First-principles data

Q: What does r²SCAN+rVV10, against HSE06's band edges give for O in an interstitial position in rhombohedral Mg$_{2}$TeSe (R3m, #160)?
A: The donor energy level below the bottom of the conduction band is 2.53 eV and the depth of the deepest CTL from the closest band edge is 1.30 eV.

Q: What does r²SCAN, against HSE06's band edges give for Ti substituting for Al in orthorhombic alumina (Pbcn, #60)?
A: The donor energy level below the bottom of the conduction band is 3.31 eV, the defect acceptor level above the valence band edge is 6.24 eV and the depth of the deepest CTL from the closest band edge is 3.31 eV.

Task: estimate the r²SCAN+rVV10, against HSE06's band edges result for the Mn(Si) defect in Ag₂MgSiTe₄ (I4̄2m, No. 121).
Answer: donor energy level below the bottom of the conduction band 1.25 eV, defect acceptor level above the valence band edge 0.53 eV, depth of the deepest CTL from the closest band edge 0.53 eV, defect PL peak position 0.80 eV and classical carrier capture barrier ΔE$_{b}$ 1.74 eV

Q: What does a hydrogen-like model (on r²SCAN's band mass) give for Cu in an interstitial position in rhombohedral BaSrO$_{2}$ (R$\bar{3}$m, #166) (remark: a hydrogen-like estimate)?
A: The donor energy level below the bottom of the conduction band is 0.01 eV.

Q: What does r²SCAN, against HSE06's band edges give for the N self-interstitial in monoclinic Al$_{7}$BN$_{8}$ (Cm, #8)?
A: The donor energy level below the bottom of the conduction band is 3.61 eV, the defect acceptor level above the valence band edge is 2.66 eV and the depth of the deepest CTL from the closest band edge is 2.43 eV.

Task: estimate the r²SCAN, against HSE06's band edges result for interstitial Na in GaAl7O12 (R-3).
Answer: donor energy level below the bottom of the conduction band 1.22 eV and depth of the deepest CTL from the closest band edge 1.22 eV

Q: What does r²SCAN, against HSE06's band edges give for Ga in an interstitial position in alpha-zinc molybdate?
A: The donor energy level below the bottom of the conduction band is 1.07 eV, the defect acceptor level above the valence band edge is 4.89 eV and the depth of the deepest CTL from the closest band edge is 2.46 eV.

Task: estimate the r²SCAN, against HSE06's band edges result for Cr on Al's site in InAl3N4 (Cm).
Answer: donor energy level below the bottom of the conduction band 1.37 eV, defect acceptor level above the valence band edge 3.22 eV and depth of the deepest CTL from the closest band edge 1.37 eV

Task: estimate the r²SCAN, against HSE06's band edges result for Li substituting for Zn in orthorhombic HgZn$_{3}$S$_{4}$ (Pmn2$_{1}$, #31).
Answer: donor energy level below the bottom of the conduction band 2.03 eV, depth of the deepest CTL from the closest band edge 0.38 eV and E$_{A}$ − E$_{V}$ of the dopant 0.38 eV

Q: What does r²SCAN, against HSE06's band edges give for Ni in an interstitial position in monoclinic Cd$_{2}$Si$_{2}$As$_{3}$P (C2, #5)?
A: The donor energy level below the bottom of the conduction band is 1.61 eV and the depth of the deepest CTL from the closest band edge is 0.11 eV.

Task: estimate the r²SCAN, against HSE06's band edges result for interstitial Co in Sr2Hf3O8 (C2/m).
Answer: donor energy level below the bottom of the conduction band 1.32 eV, defect acceptor level above the valence band edge 5.23 eV and depth of the deepest CTL from the closest band edge 2.70 eV

Task: estimate the r²SCAN+rVV10, against HSE06's band edges result for Co substituting for Si in monoclinic SiTeS (P2$_{1}$/c, #14).
Answer: donor energy level below the bottom of the conduction band 2.43 eV, defect acceptor level above the valence band edge 1.04 eV and depth of the deepest CTL from the closest band edge 1.04 eV

Q: What does r²SCAN, against HSE06's band edges give for Ga substituting for Ge in monoclinic Ba$_{5}$Ge$_{2}$N$_{6}$ (C2/c, #15)?
A: The donor energy level below the bottom of the conduction band is 1.42 eV, the defect acceptor level above the valence band edge is 0.84 eV and the depth of the deepest CTL from the closest band edge is 0.84 eV.

Q: What does r²SCAN, against HSE06's band edges give for Cr substituting for Ti in monoclinic HfTi$_{3}$O$_{8}$ (P2/c, #13)?
A: The donor energy level below the bottom of the conduction band is 2.82 eV, the defect acceptor level above the valence band edge is 2.04 eV and the depth of the deepest CTL from the closest band edge is 2.04 eV.

Q: What does r²SCAN, against HSE06's band edges give for Cr substituting for Ge in scheelite-type hafnium germanate?
A: The donor energy level below the bottom of the conduction band is 4.18 eV, the defect acceptor level above the valence band edge is 3.32 eV, the depth of the deepest CTL from the closest band edge is 2.90 eV, the defect PL peak position is 2.12 eV and the classical carrier capture barrier ΔE$_{b}$ is 0.94 eV.

Q: What does a hydrogen-like model (on r²SCAN's band mass) give for Ag in an interstitial position in orthorhombic ZrSnO$_{4}$ (Cmmm, #65) (remark: a hydrogen-like estimate)?
A: The donor energy level below the bottom of the conduction band is 0.02 eV.

Task: estimate the r²SCAN, against HSE06's band edges result for Ti substituting for Bi in cubic Bi$_{3}$Al$_{5}$O$_{12}$ (Ia$\bar{3}$d, #230).
Answer: donor energy level below the bottom of the conduction band 2.19 eV, defect acceptor level above the valence band edge 3.30 eV and depth of the deepest CTL from the closest band edge 2.17 eV

Q: What does r²SCAN, against HSE06's band edges give for Ni in an interstitial position in trigonal BaSi$_{4}$O$_{9}$ (P321, #150)?
A: The donor energy level below the bottom of the conduction band is 1.84 eV and the depth of the deepest CTL from the closest band edge is 2.27 eV.

Task: estimate the r²SCAN, against HSE06's band edges result for Sb substituting for Pd in trigonal SrPdTeO$_{6}$ (P312, #149).
Answer: donor energy level below the bottom of the conduction band 1.04 eV and depth of the deepest CTL from the closest band edge 1.04 eV

Task: estimate the a hydrogen-like model (on r²SCAN+rVV10's band mass) result for Na in an interstitial position in tetragonal In$_{2}$AsP (P$\bar{4}$m2, #115) (remark: a hydrogen-like estimate).
Answer: donor energy level below the bottom of the conduction band 0.00 eV and depth of the deepest CTL from the closest band edge 0.00 eV

Q: What does r²SCAN+rVV10, against HSE06's band edges give for Br in an interstitial position in orthorhombic Mg$_{2}$CdSeS$_{2}$ (Cmc2$_{1}$, #36)?
A: The donor energy level below the bottom of the conduction band is 1.29 eV, the defect acceptor level above the valence band edge is 2.15 eV and the depth of the deepest CTL from the closest band edge is 1.29 eV.

Task: estimate the r²SCAN, against HSE06's band edges result for Ni in an interstitial position in orthorhombic Sr$_{2}$La$_{2}$O$_{5}$ (Cmce, #64).
Answer: donor energy level below the bottom of the conduction band 2.52 eV, defect acceptor level above the valence band edge 4.59 eV and depth of the deepest CTL from the closest band edge 2.42 eV

Q: What does r²SCAN, against HSE06's band edges give for interstitial Fe in Ba3Mo2O9 (R-3c)?
A: The donor energy level below the bottom of the conduction band is 0.98 eV, the defect acceptor level above the valence band edge is 3.23 eV and the depth of the deepest CTL from the closest band edge is 1.68 eV.

Q: What does r²SCAN, against HSE06's band edges give for Mn substituting for W in monoclinic tungsten trioxide (P2$_{1}$/c, #14)?
A: The donor energy level below the bottom of the conduction band is 1.85 eV, the defect acceptor level above the valence band edge is 1.15 eV and the depth of the deepest CTL from the closest band edge is 1.42 eV.